Task: estimate the r2SCAN with semicore states result for an O atom (bonded to 4 Ga at 1.88 to 2.04 Å) in amorphous Ga-Zn oxide (Ga:Zn = 5:1) (defect-free, quenched sample 3) (remark: such values missed their lab check; a learned potential made the glass; the sign means little, as η is near 1).
Answer: ¹⁷O quadrupolar coupling constant C_Q 2.70 MHz

Q: What does r2SCAN with semicore states give for an O atom (bonded to 2 Ga and 1 Zn at 1.82 to 2.04 Å) in amorphous Ga-Zn-O with Ga:Zn = 2:1 (defect-free, quenched sample 7) (remark: such values missed their lab check; a learned potential made the glass)?
A: The ¹⁷O quadrupolar coupling constant C_Q is 6.74 MHz.

Task: estimate the LAK on r2SCAN geometries result for an O atom (bonded to 2 Ga and 2 Zn; 3.75 Å from the defect) at interstitial H (charge +1; as a hydroxyl; nearest metals Ga at 2.3 Å, Zn at 2.4 Å, Zn at 2.5 Å, Ga at 2.7 Å and Ga at 2.8 Å) in amorphous Ga-Zn-O with Ga:Zn = 1:1 (remark: such values missed their lab check; a learned potential made the glass; the sign means little, as η is near 1).
Answer: ¹⁷O quadrupolar coupling constant C_Q -3.46 MHz

Q: What does r2SCAN meta-GGA give for an O atom (bonded to 2 In and 2 Zn; 3.72 Å from the defect) at an O vacancy (charge 0; the missing O was bonded to 1 In and 2 Ga; nearest metals In at 1.6 Å, Ga at 1.8 Å, Ga at 2.1 Å, In at 2.9 Å and In at 3.6 Å) in a-InGaZnO (In:Ga:Zn = 2:3:1) (remark: such values missed their lab check; a learned potential made the glass)?
A: The ¹⁷O quadrupolar coupling constant C_Q is -1.88 MHz and the asymmetry parameter of the nuclear quadrupole interaction is 0.68.

Q: What does HSE06 on r2SCAN geometries give for an O atom (bonded to 3 Ga; 2.88 Å from the defect) at an O vacancy holding two H (charge 0; as two H on metals; the missing O was bonded to 1 In and 2 Ga; nearest metals Ga at 2.0 Å, In at 2.0 Å, Ga at 2.4 Å, Ga at 3.0 Å and Ga at 3.2 Å) in amorphous In-Ga-O with In:Ga = 1:5 (remark: such values missed their lab check; a learned potential made the glass)?
A: The ¹⁷O quadrupolar coupling constant C_Q is 4.09 MHz.

Q: What does LAK on r2SCAN geometries give for an O atom (bonded to 3 In and 1 Ga; 2.92 Å from the defect) at interstitial H (charge -1; as H on metal; nearest metals In at 1.8 Å, Ga at 2.5 Å, Ga at 2.8 Å, Ga at 2.9 Å and Ga at 3.0 Å) in amorphous In-Ga-O with In:Ga = 2:1 (remark: such values missed their lab check; a learned potential made the glass; usually not the lowest form at this charge; includes a lasting rearrangement of the glass)?
A: The ¹⁷O quadrupolar coupling constant C_Q is -2.13 MHz.

Task: estimate the r2SCAN meta-GGA result for an O atom (of a hydroxyl; neighbours Ga at 1.96 Å (which has 5 O), In at 2.21 Å (5 O), In at 2.46 Å (6 O); H at 0.974 Å; 0.97 Å from the defect) at an O vacancy holding two H (charge +2; as one H on metal and a hydroxyl; the missing O was bonded to 2 In and 2 Ga; nearest metals Ga at 1.7 Å, In at 2.3 Å, In at 2.4 Å, Ga at 2.6 Å and In at 3.5 Å) in amorphous In-Ga-Zn oxide (In:Ga:Zn = 3:2:1) (remark: such values missed their lab check; a learned potential made the glass; the sign means little, as η is near 1).
Answer: ¹⁷O quadrupolar coupling constant C_Q -5.93 MHz and asymmetry parameter of the nuclear quadrupole interaction 0.88

Task: estimate the LAK on r2SCAN geometries result for an O atom (bonded to 4 In at 2.13 to 2.42 Å) in amorphous In-Zn-O with In:Zn = 2:1 (defect-free, quenched sample 8) (remark: such values missed their lab check; a learned potential made the glass).
Answer: ¹⁷O quadrupolar coupling constant C_Q 1.75 MHz